Simulation summary

## a-InGaZnO4, Zn atom (bonded to 4 O; 2.48 Å from the defect) at interstitial H (charge -1; as a hydroxyl; nearest metals Zn at 2.5 Å, Ga at 2.6 Å, Ga at 2.6 Å, Zn at 2.7 Å and In at 3.0 Å)
r²SCAN results
remark: such values missed their lab check; a learned potential made the glass; it may ionize in a larger cell; metals trap two of the electrons, and in HSE06 such forms are almost never as stable as charge +1; includes a lasting rearrangement of the glass
C_Q (e²qQ/h) of ⁶⁷Zn: 19.3 MHz
electric field gradient asymmetry parameter: 0.78